Calculated properties

| compound | space group | case | theory | remark | net moment [μB/atom] | experimental value |
|---|---|---|---|---|---|---|
| nickel phosphorus trisulfide | C2/m, no. 12 | under biaxial strain of +3% in the (001) plane | vdW-DF-cx | - | 0.00 | - |
| Cu3Fe | Fm-3m, no. 225 | - | BLYP | - | 0.72 | - |
| SrInVO4 | Pnma | - | PBE+U | - | 0.29 | - |
| ScLaCrGa6 | F-43m, no. 216 | - | r2SCAN | - | 0.25 | - |
| Rh2MnSi | Fm-3m, no. 225 | - | PBEsol | - | 1.15 | - |
| Ba2CrO3F | P4/nmm, no. 129 | - | PBE+U | - | 0.43 | - |
| Na6MnCl8 | Fm-3m | - | PBEsol | - | 0.33 | - |
| Li3Co3AgO6 | P1, no. 1 | - | r2SCAN | - | 0.08 | - |
| CoAuAg2 | Pmm2, no. 25 | collinear AFM, moments changing sign from one (100) plane to the next | PBEsol | - | 0.00 | - |
| Hf3VS8 | P-3m1, no. 164 | under biaxial strain of -2% in the (0001) plane | LDA+U | - | 0.10 | - |
| Ni3Bi2PtO8 | P-1, no. 2 | - | PBE+U | - | 0.14 | - |
| cesium titanium trichloride | P63/mmc, no. 194 | under biaxial strain of -1.5% in the (0001) plane | PBE | doubtful: the k-mesh, or the interpolation on it, may be too coarse | 0.23 | - |
| Lu4La2Mn23 | Imm2 | - | PBE | - | 0.42 | - |
| BaSrMn2O5 | Pmc21 | spins ferromagnetic | TPSS | - | 0.89 | - |
| BaSrLaRuO6 | R3, no. 146 | under biaxial strain of -3% in the (0001) plane | PBE | - | 0.30 | - |
| VSnSe4 | P-3m1, no. 164 | applied [1-100]–[0001] shear of +1.2% | PBE+D3(BJ) | - | 0.18 | - |
| YCrSeO6 | P-31c, no. 163 | - | r2SCAN | - | 0.33 | - |
| vanadium(III) chloride | - | free-standing 2D crystal | r2SCAN | - | 0.50 | - |
| La2CoHfO6 | Fm-3m, no. 225 | in the La2CoTiO6 lattice | PBEsol | - | 0.09 | - |
| FeCo2Pt | P2/m | +3.38% shear strain between [010] and [100] | revPBE | - | 1.61 | - |
| FeMnB | Fmmm, no. 69 | - | PW91 | - | 0.90 | - |
| CeTe3 | - | sheet | PBE | doubtful | 0.17 | - |
| Gd2Au2GaP | P-6m2, no. 187 | - | PBEsol | - | 2.38 | - |
| MnNi2Cu | Cmmm, no. 65 | +1% strain along the [100] axis, no transverse cell relaxation | LDA | - | 0.00 | - |
| LiGaVS4 | Imma, no. 74 | under biaxial strain of +2% in the (100) plane | PBEsol | - | 0.14 | - |
| Sr2NiTeO6 | I4/m | -0.5% uniaxial strain along [001] | PBE | not the ground state | 0.20 | - |
| MnZn3 | Pm-3m, no. 221 | - | LDA | not the ground state | 0.61 | - |
| Gd2Pd2Pb | P4/mbm | - | PBE+U | - | 2.93 | - |
| NiFe | P4/mmm, no. 123 | applied [001]–[110] shear of +2.25% | PBE | - | 1.56 | unstrained Fe0.5Ni0.5 (alloy, Fm-3m): saturation moment per atom 1.56 μB (single crystal, 300 K, disordered, volume magnetization) |
| Zr3Mn3Sn2 | P-6m2, no. 187 | - | PBE | - | 1.19 | - |
| HgMnTe2 | R3m, no. 160 | - | rSCAN | not the ground state | 1.25 | - |
| TiFeCl6 | R3, no. 146 | - | LDA | - | 0.50 | - |